DFT results

HSE06 predicts that KLi₂Cu₃P₂ [#166] has a theoretical Eg^dir of 0.987 eV and a directional harmonic mean hole mass ⟨1/mh*⟩⁻¹ of 0.281 m_e.
LDA predicts that MgGe2O5 [Cmcm] has a theoretical Eg^dir of 2.692 eV.